Computed values

r²SCAN molecular dynamics run on bare Si(100), with buckled dimers (p(2×2)), one impact of a neutral 5 eV F atom, incident along the normal, aimed at a point 0.1 Å from the highest Si atom, on a line that passes 0.10 Å from Si at the top and 1.82 Å from Si 1.4 Å below the top, slab at 0 K, depths below the host's highest atom, negative above it (remark: the total energy wasn't well conserved; one trajectory, not a mean) finished: gain in potential energy (at 94.4 fs) = 2.29 eV, gain in potential energy (at 127.4 fs) = 1.91 eV, gain in potential energy (at 169.5 fs) = 0.52 eV, gain in potential energy (at 217.5 fs) = 0.45 eV, gain in potential energy (at 237.3 fs) = -0.28 eV, gain in potential energy (at 297.3 fs) = -0.77 eV
r²SCAN molecular dynamics run on initially bare monoclinic HfO2(-111), then modified (O replaced by 2 Br: 3.1 per nm²), recoil ejection of Hf from the surface, kick along the outward normal to the Hf atom, which has 5 Hf-O and 2 Hf-Br bonds to the surface and lies 2.43 Å below the highest atom, 1.31 nm² cell at 0 K, one trajectory after a recoil of 18.24 eV (remark: may be off, as the trajectory didn't conserve energy well) finished: gain in potential energy (at 172.72 fs) = 11.66 eV, gain in potential energy (at 271.72 fs) = 13.08 eV, gain in potential energy (at 316.24 fs) = 13.29 eV, gain in potential energy (at 365.6 fs) = 13.26 eV